β1-Cu3Al (Fm-3m): calculated and measured properties

### Lattice constant a
| source | value | notes |
|---|---|---|
| DFT (r2SCAN) | 5.782 Å | calculated |
| DFT (PBEsol) | 5.768 Å | calculated |
| DFT (PBE) | 5.857 Å | calculated |
| lab | 5.84 Å | DO_3 |
| lab | 5.832 Å | Fe3Al type (D0_3) |